In-Ga-O in the amorphous phase (In:Ga at. ratio 3:1), O atom (bonded to 4 In; 3.67 Å from the defect) at an O vacancy holding two H (charge +2; as one H on metal and a hydroxyl; the missing O was bonded to 2 In and 2 Ga; nearest metals Ga at 1.8 Å, In at 2.4 Å, Ga at 2.4 Å, In at 2.4 Å and Ga at 3.4 Å) | HSE06 on r2SCAN geometries (remark: such values missed their lab check; a learned potential made the glass; the sign means little, as η is near 1) | C_Q(¹⁷O): 1.99 MHz
solid V2(C8H6)(C5H5)2 (C8H6 has SMILES C1=CC2=CC=CC2=C1), crystal of discrete molecules packed in P21/c, 4 f.u. in the primitive cell | rev-vdW-DF2 (remark: the crystal's bond lengths may be wrong, to judge by measurements) | V-C bond length (avg.): 2.263 angstrom | intermolecular d_min(C···H): 2.56 angstrom | shortest nonbonded H...H distance between molecules: 2.20 angstrom | shortest nonbonded C...C distance between molecules: 3.43 angstrom | intermolecular d_min(V···C): 4.22 angstrom
the reaction MoH2Cp2* → MoH2(cyclo[CCHCHCHCH])(Cp)* + H* on Mo(111) | optB88-vdW//rev-vdW-DF2 (remark: the same calculation in rev-vdW-DF2 missed its lab check; it probably has a faster way to split; only an estimate, as no saddle converged; further bonds break past the saddle) | transition-state energy relative to the gas-phase reactant: -3.78 eV
amorphous Si3N4 with 4.3 NH2/nm² and 4.3 NH/nm², band of the antisymmetric Si-N stretch of N bonded to three Si (mixed with the skeletal bend at Si bonded to four N and Si; one mode per cell) at the reacting site after the step N-H* + SiMe3(NMe2) → N-SiMe3* + HNMe2, 1.2 nm² surface cell | rev-vdW-DF2 (remark: not checked against measurements; one small patch, and a learned potential made the glass; the product may have lower forms) | absolute IR intensity A per cell (E-field perpendicular to the surface): 210 km/mol
amorphous In-Ga-Zn oxide (In:Ga:Zn = 3:2:1), In atom (with a share of the trapped electrons; neighbours O at 2.19, 2.25, 2.27 and 2.27 Å; nearest metal In at 2.98 Å; 2.76 Å from the defect) at interstitial H (charge -1; as a hydroxyl; nearest metals Ga at 2.5 Å, Ga at 2.6 Å, Ga at 2.6 Å, In at 2.8 Å and In at 2.8 Å) | r²SCAN (remark: a learned potential made the glass; it may ionize in a larger cell; metals trap two of the electrons, and in HSE06 such forms are almost never as stable as charge +1; includes a lasting rearrangement of the glass) | increase in s-electron count within the atomic sphere relative to the same atom without the defect: 0.16
amorphous-phase InGaZnO4, Zn atom (bonded to 4 O; 3.48 Å from the defect) at interstitial H (charge +1; as a hydroxyl; nearest metals Ga at 2.5 Å, Ga at 2.5 Å, In at 2.8 Å, In at 2.8 Å and Ga at 3.2 Å) | LAK on r2SCAN geometries (remark: such values missed their lab check; a learned potential made the glass; includes a lasting rearrangement of the glass) | ⁶⁷Zn quadrupolar coupling constant C_Q: 16.6 MHz
Ga-Zn-O in the amorphous phase (Ga:Zn at. ratio 2:1), O atom (bonded to 2 Ga and 1 Zn; 3.44 Å from the defect) at an O vacancy (charge +2; the missing O was bonded to 2 Ga and 1 Zn; nearest metals Zn at 2.4 Å, Ga at 2.5 Å, Ga at 2.8 Å, Ga at 2.9 Å and Zn at 3.3 Å) | LAK on r2SCAN geometries (remark: such values missed their lab check; a learned potential made the glass) | C_Q(¹⁷O): -3.72 MHz
freestanding HfO2 membrane with (-111) faces and 6 cation layers, derived from the monoclinic P21/c polymorph, 2 H2O adsorbed per face, 2 La for Hf and 1 O vacancy per 44 Å² cell, dopants in the outermost cation layer | one-shot HSE06 on r2SCAN+rVV10 orbitals and geometries (remark: the same calculation in r2SCAN+rVV10 missed its lab check; includes a lasting rearrangement of the host) | segregation energy E_seg relative to the centre of the film (negative if favourable): -1.250 eV per La
Ru(EtCp)2 adsorbed on Ru(10-15) precovered with 11.8 H per nm², 1.69 nm² cell | RPBE//rev-vdW-DF2 (remark: the same calculation in rev-vdW-DF2 missed its lab check on clean surfaces; an adsorbate's ring lies on the surface, and has nearly left its metal; an adsorbed state may be short-lived) | ΔE_ads (negative for stable adsorption): 1.53 eV | E_ads − E_ads(clean surface), positive if weaker: 1.24 eV
the reaction SiH4* + Br* → SiH3* + HBr* on Si-terminated tetragonal MoSi2(112) precovered with 6.5 Br per nm², 1.24 nm² cell | RPBE//rev-vdW-DF2 (remark: the surface itself rearranges; the layer has a lower arrangement that the search missed; the layer rearranges into a higher form than its reference, and a lower one may exist) | ETS − EIS, with the reactants adsorbed separately as the initial state: 2.51 eV
In-Zn-O in the amorphous phase (In:Zn at. ratio 1:5), O atom (bonded to 1 In and 3 Zn; 2.97 Å from the defect) at an O vacancy with one H 4.0 Å away (charge -1; as H on metal; the missing O was bonded to 4 Zn; the metals nearest to the vacant site are In at 1.9 Å, Zn at 2.0 Å, Zn at 2.0 Å, Zn at 2.0 Å and In at 3.2 Å) | r²SCAN (remark: such values missed their lab check; a learned potential made the glass; it may ionize in a larger cell; metals trap two of the electrons, and in HSE06 such forms are almost never as stable as charge +1) | C_Q(¹⁷O): -3.08 MHz | η (EFG): 0.29
hydroxylated α-cristobalite SiO2(101) (single silanols, 4.9 OH/nm²), Hf atom (in Cl2Hf; bonded to 2 Cl, and to 2 O of the surface) of the adsorbed product of the step O-HfCl3* + H → O-HfCl2* + HCl (earlier: HfCl4 binds at O-H and loses Cl as HCl), areal coverage of 0.61 per square nanometer | r2SCAN ΔSCF on r2SCAN+rVV10 geometries (remark: not checked against measurements; the product may have lower forms; about the mean of a spin-split line; less sure for a transition metal in a compound) | Hf 4f7/2 BE shift from Hf with 4 bonded Cl neighbors in HfCl4 vapor: -2.05 eV | initial-state contribution to the Hf 4f7/2 core-level shift relative to Hf bonded to 4 Cl in gas-phase HfCl4: -1.45 eV | electronic relaxation part of the hafnium 4f7/2 XPS shift, referenced to Hf attached to 4 Cl in HfCl4 vapour: -0.60 eV
gas-phase dissociative electron attachment e⁻ + V(NtBu)F3 → V(NtBu)F2 + F⁻ | PBE0-D3(BJ)//ωB97X-D3(BJ) (remark: not checked against measurements; the double hybrid and the other functionals disagree) | thermodynamic threshold energy at 0 K: 1.71 eV
amorphous phase of In-Ga-Zn-O with 5:1:6 cation stoichiometry, H atom (neighbours Zn at 1.65 Å (which has 3 O), In at 1.88 Å (5 O); nearest O at 2.44 and 2.66 Å) at an O vacancy with one H 2.7 Å away (charge 0; as H on metal; the missing O was bonded to 1 In and 3 Zn; the metals nearest to the vacant site are Zn at 1.9 Å, Zn at 2.0 Å, In at 2.2 Å, Zn at 2.2 Å and Zn at 3.1 Å) | HSE06 on r2SCAN geometries (remark: not checked against measurements; a learned potential made the glass; it may ionize in a larger cell; this form is never the stable one in HSE06) | isotropic hyperfine constant A_iso of ¹H: 23.8 MHz | principal ¹H hyperfine coupling constant of least magnitude: 21.7 MHz | middle eigenvalue of the ¹H hyperfine matrix (ordered by magnitude): 22.1 MHz | ¹H A-tensor principal value (largest by absolute value): 27.6 MHz
the product complex of the gas-phase silylation Ta(CH3O)5 + Si2H6 → Ta(CH3O)4(SiH3) + SiH3OCH3, singlet | PBE0-D3(BJ)//ωB97X-D3(BJ) (remark: not checked against measurements) | enthalpy change from the free reactants at 298 K: -0.3 kJ mol⁻¹
interstitial oxygen close to the interface of o-Hf0.5Zr0.5O2(100) with amorphous SiO2, 0.2 Å into the orthorhombic Hf0.5Zr0.5O2 from interface 1, bonded to 1 Hf + 2 Zr at charge +1, bonded to 1 Hf + 2 Zr at charge -2 | HSE (remark: one site in one model; the defect moves or rebonds away from this site; this method missed its lab check) | isotropic 17O hyperfine splitting constant of the atom bearing the most spin density, in the -1 charge state: -44.3 MHz
HfSiO4 in I41/amd, Mn on Hf's site, charge -1, spin 2, about C2v symmetry, nucleus: Si with 4 O at 1.61 to 1.63 Å, 2.85 Å from the atom with the most spin | HSE (remark: the isotropic part lacks core polarization) | ²⁹Si HFC Axx (principal value of smallest magnitude): 0.74 MHz | ²⁹Si A-tensor principal component of second-largest magnitude: -0.92 MHz | largest-magnitude principal component of A(²⁹Si): 1.14 MHz
orthorhombic Hf0.5Zr0.5O2 between TiN(111) electrodes with 5.6 more O per nm², O atom (bonded to 3 Ti at 1.99 to 2.36 Å and 1 Hf at 2.10 Å; 2.2 Å from the defect's centre; 1.2 Å outside the electrode's outer plane that the polarization points towards) at interstitial F (2.4 Å into the orthorhombic Hf0.5Zr0.5O2 from the electrode's outer plane that the polarization points towards) in a stack | r2SCAN ΔSCF (remark: atoms' shifts narrowly missed their lab check; one small model of the interface; the oxide has a head-to-head domain wall) | O 1s core-level shift (CLS) referenced to the same atom in the defect-free cell: -0.73 eV
perovskite CaTiO3 with 2 Bi for Ca and 1 Ca vacancy in 8 formula units, lowest arrangement found, stress-free, space group Pm, pseudocubic axes a ≤ b ≤ c | LDA (remark: the same calculation in r2SCAN+rVV10 missed its lab check; the perovskite cell's tilts and polarity may come from its cation order; the cell is polar, so this may be a frozen ferroelectric's response) | soft phonon frequency for polarization along a: 83 cm-1 | frequency of the soft mode polarized along b: 100 cm-1 | soft-mode frequency (E ∥ c): 92 cm-1 | a-axis soft-mode contribution normalized to the a-axis ionic dielectric constant: 0.12 | proportion of the ionic dielectric response along b arising from the soft phonon: 0.47 | soft-mode fraction of the ionic dielectric tensor component ε_ion,cc: 0.10
wurtzite AlN in P63mc, W on Al's site, charge -1, spin 2, about Cs symmetry, nucleus: Al with 4 N at 1.83 to 1.90 Å, 3.32 Å from the atom with the most spin, mean of 2 alike | HSE (remark: sensitive to the k-mesh; the isotropic part lacks core polarization) | isotropic hyperfine parameter a for ²⁷Al: 9.38 MHz | ²⁷Al anisotropic hyperfine constant b (A∥ = a + 2b): 0.51 MHz
C on Ga's site with added H near the interface of Si3N4 on the polar faces of GaN, Si3N4/GaN interface 1, gallium-polar (0001) orientation of the GaN, 0.5 Å into the GaN | HISS (remark: one site in one model; not checked against measurements) | energy change upon passivation, with atoms supplied by or released as H2 molecules and the Fermi energy at the center of the GaN bandgap (negative when exothermic): -1.35 eV
Si2 Zr1 in Cmcm, solute Fe atoms, chemical potentials bounded by the elemental phases or spontaneous vacancy formation, competing compounds not considered | RPBE on r2SCAN geometries (remark: not checked against measurements) | activation energy for interstitial diffusion at equilibrium under Zr-rich conditions, referenced to the most stable site: 3.70 eV | activation energy for interstitial diffusion at equilibrium under Si-rich conditions, referenced to the most stable site: 3.70 eV
initially bare Rh(100), after adsorbing 20.9 Cl per nm², 1.15 nm² cell | rev-vdW-DF2//r2SCAN+rVV10 (remark: a rebuilt layer, which a real surface needn't reach; r2SCAN+rVV10 missed its lab check on level shifts; r2SCAN+rVV10's magnetism here may be an artefact) | electronic work function: 7.03 eV | change in work function from the unmodified surface: 1.65 eV
zincblende InP in F-43m, Ag dopant on an In site (Ag_In), charge-state-specific ground-state geometry | HSE | lowest eigenvalue of the elastic dipole tensor in charge state -1, with the Fermi level at the VBM (positive for lattice expansion): -6.0 eV | middle of the three eigenvalues of the elastic dipole P, charge state q = -1, Fermi level pinned at the VBM, P > 0 for expansion: 0.0 eV | largest eigenvalue of the defect force-dipole tensor at charge -1, with the Fermi level at the valence band edge (positive when the defect expands the lattice): 0.0 eV
second transition state (TS2) for breaking the Si-N bond of the Si3N4 model cluster SiH(OH)2-NHSiH3 with H2F3⁻(aq), 3 further explicit waters, etchant at 1 mol/L, associative path; at this point: Si-N breaks | B3LYP-D4/C-PCM | Si–N(leaving group) distance: 2.384 angstrom | imaginary frequency magnitude: 119 cm-1
a-SiO_x with x = 1.75 (simulation cell: Si40O70), reaction Si-O + HBr → Si-Br + H-O of one molecule with one Si-O bond, for one representative 1.63 Å Si–O bond, attacked Si coordinated by 4 O, leaving O by 2 Si, Si–O–Si angle 137° | rev-vdW-DF2 on r2SCAN+rVV10 geometries (remark: the same calculation in r2SCAN+rVV10 missed its lab check on reaction energies; the glass is a bond-switching model) | reaction energy relative to the gas-phase molecule and the pristine glass (negative = exothermic): 1.30 eV
gas-phase dissociative ionization e⁻ + Co(CO)(NO)(PMe3) → Co(NO)(PMe3) + CO⁺ + 2 e⁻ | ωB97M-V//ωB97X-D3(BJ) (remark: not checked against measurements; spin-contaminated) | thermodynamic threshold energy at 0 K: 15.54 eV
gaseous NiF(iPr-amd), name: (N,N'-diisopropylacetamidinato)fluoronickel | B2GP-PLYP-D3(BJ)//ωB97X-D3(BJ) (remark: not checked against measurements; the double hybrid and the other functionals disagree; spin-contaminated; an electronic state is unsure) | EA (vertical): -0.07 eV
zincblende GaP, O–S complex (O_P–S_P), charge +1, spin 1/2, about Cs symmetry, nucleus: Ga with 2 P at 2.37 Å and 1 S at 2.46 Å, with the most spin | PBEsol on HSE06 geometries (remark: this charge is never the stable one) | Voronoi spin population of the atom: 0.352 electrons
amorphous phase of In-Ga-Zn-O with 1:3:6 cation stoichiometry, O atom (bonded to 2 Ga and 1 Zn; 3.15 Å from the defect) at an O vacancy holding two H (charge +2; as one H on metal and a hydroxyl; the missing O was bonded to 2 Ga and 1 Zn; nearest metals Ga at 1.8 Å, Ga at 1.9 Å, Zn at 2.6 Å, Zn at 3.2 Å and Ga at 3.4 Å) | r²SCAN (remark: not checked against measurements; a learned potential made the glass; without the cell's charged background, about 0.2 eV higher per unit of positive charge; with the core hole its sign may differ) | O 1s binding energy shift in the initial-state approximation, relative to the O mean in the pristine film: -0.45 eV | ΔEB(O 1s, initial state) with respect to the same site in the defect-free cell: 0.13 eV
Si substituting for C close to the interface between SiO2 and 4H-SiC(1-100), interface 1, 5.6 Å deep in SiC (4H polytype), site with Si coordination number 4 | r²SCAN (remark: one site in one model; the same calculation in HSE06 missed its lab check) | ε(+1/0) − E_VBM, 4H-SiC: 0.17 eV
clean (100) surface of Cu, reaction MoCl5 → MoCl4* + Cl* (dissociative adsorption), 1.01 nm² supercell | r2SCAN+rVV10 | change in zero-point energy on adsorption, before reaction: 0.00 eV | ΔZPE of reaction (separated reactants → product): -0.01 eV